Computed values

* 0.25 ML O(hcp)/Ru(0001)-(2×2), Cl atom (bonded to Ru of the surface) of reacted SOCl2 (split into OS (on Ru) and 2 × Cl (on Ru)), adsorbate coverage of 0.99 per nm²: r2SCAN+rVV10 (remark: other products may be lower) Cl–Ru bond length to the surface 2.30 Å, height along the surface normal, measured from the adsorbate-free slab's topmost heavy atom 1.1 Å